compound	symmetry	method	result
La₂CrSbO₇	Imma, No. 74	r2SCAN+U	root-mean-square displacement of La along one axis at 0 K 0.034 Å; root-mean-square displacement of Cr along one axis at 0 K 0.037 Å; root-mean-square displacement of Sb along one axis at 0 K 0.028 Å; root-mean-square displacement of O along one axis at 0 K 0.055 Å
RbK2Mn2F7	I4/mmm	r2SCAN+U	root-mean-square displacement of Rb along one axis at 0 K 0.049 Å; root-mean-square displacement of K along one axis at 0 K 0.066 Å; root-mean-square displacement of Mn along one axis at 0 K 0.043 Å; root-mean-square displacement of F along one axis at 0 K 0.076 Å
SrTi₄O₈	P1̄, No. 2	r2SCAN+U	root-mean-square displacement of Sr along one axis at 0 K 0.045 Å; root-mean-square displacement of Ti along one axis at 0 K 0.041 Å; root-mean-square displacement of O along one axis at 0 K 0.054 Å
SnBr2	Pnma	r2SCAN+rVV10	root-mean-square displacement of Sn along one axis at 0 K 0.051 Å; root-mean-square displacement of Br along one axis at 0 K 0.053 Å
Ca₃CoScO₆	R3̄c, No. 167	r2SCAN+U	root-mean-square displacement of Ca along one axis at 0 K 0.045 Å; root-mean-square displacement of Co along one axis at 0 K 0.033 Å; root-mean-square displacement of Sc along one axis at 0 K 0.038 Å; root-mean-square displacement of O along one axis at 0 K 0.054 Å
YAu	Cmcm, No. 63	r²SCAN	root-mean-square displacement of Y along one axis at 0 K 0.041 Å; root-mean-square displacement of Au along one axis at 0 K 0.035 Å
CsGdZnSe3	Cmcm	r2SCAN+rVV10	root-mean-square displacement of Cs along one axis at 0 K 0.050 Å; root-mean-square displacement of Gd along one axis at 0 K 0.037 Å; root-mean-square displacement of Zn along one axis at 0 K 0.049 Å; root-mean-square displacement of Se along one axis at 0 K 0.044 Å
Rb₂SrP₂O₆	C2/m, No. 12	r²SCAN	root-mean-square displacement of Rb along one axis at 0 K 0.052 Å; root-mean-square displacement of Sr along one axis at 0 K 0.039 Å; root-mean-square displacement of P along one axis at 0 K 0.043 Å; root-mean-square displacement of O along one axis at 0 K 0.067 Å
Gd₅Lu₃O₁₂	I2₁2₁2₁, No. 24	r²SCAN	root-mean-square displacement of Gd along one axis at 0 K 0.030 Å; root-mean-square displacement of Lu along one axis at 0 K 0.029 Å; root-mean-square displacement of O along one axis at 0 K 0.054 Å
AgFeO₄	P1̄, No. 2	r2SCAN+U	root-mean-square displacement of Ag along one axis at 0 K 0.037 Å; root-mean-square displacement of Fe along one axis at 0 K 0.040 Å; root-mean-square displacement of O along one axis at 0 K 0.062 Å
Fe₃B₇O₁₃Cl (iron chlorine boracite)	R3c, No. 161	r2SCAN+U	root-mean-square displacement of Fe along one axis at 0 K 0.043 Å; root-mean-square displacement of B along one axis at 0 K 0.049 Å; root-mean-square displacement of O along one axis at 0 K 0.049 Å; root-mean-square displacement of Cl along one axis at 0 K 0.056 Å
BaCo₂(PO₄)₂	R3̄, No. 148	r2SCAN+U	root-mean-square displacement of Ba along one axis at 0 K 0.040 Å; root-mean-square displacement of Co along one axis at 0 K 0.041 Å; root-mean-square displacement of P along one axis at 0 K 0.039 Å; root-mean-square displacement of O along one axis at 0 K 0.056 Å
BiGa₂Se₄	P4/nnc, No. 126	r2SCAN+rVV10	root-mean-square displacement of Bi along one axis at 0 K 0.037 Å; root-mean-square displacement of Ga along one axis at 0 K 0.045 Å; root-mean-square displacement of Se along one axis at 0 K 0.045 Å
LiNbF₆ (lithium hexafluoroniobate)	R3̄, No. 148	r²SCAN	root-mean-square displacement of Li along one axis at 0 K 0.091 Å; root-mean-square displacement of Nb along one axis at 0 K 0.040 Å; root-mean-square displacement of F along one axis at 0 K 0.071 Å
CuSnSbS₄	Imma, No. 74	r²SCAN	root-mean-square displacement of Cu along one axis at 0 K 0.054 Å; root-mean-square displacement of Sn along one axis at 0 K 0.041 Å; root-mean-square displacement of Sb along one axis at 0 K 0.043 Å; root-mean-square displacement of S along one axis at 0 K 0.054 Å
RbPd₂F₅	Imma, No. 74	r²SCAN	root-mean-square displacement of Rb along one axis at 0 K 0.057 Å; root-mean-square displacement of Pd along one axis at 0 K 0.039 Å; root-mean-square displacement of F along one axis at 0 K 0.070 Å